Computed values

When the reaction O-Ta(NtBu)(NMe2)2* + H2O → O-Ta(NtBu)(NMe2)(OH)* + HNMe2 (co-reactant's ligand exchange; following O-H* + Ta(NtBu)(NMe2)3 → O-Ta(NtBu)(NMe2)2* + HNMe2; the grafted Ta is bonded to one O of the surface) on α-cristobalite SiO2(101) with 4.9 single silanols per nm² (1.63 nm² cell) is calculated with r2SCAN+rVV10, the vacuum-aligned highest occupied eigenvalue of the initial slab is -5.35 eV, the slab LUMO energy relative to vacuum before the reaction step is -1.02 eV, the highest occupied level of the slab relative to the vacuum level after the reaction and removal of any gaseous product is -5.73 eV and the E_LUMO − E_vac of the slab after reaction, with any gaseous byproduct removed is -1.17 eV.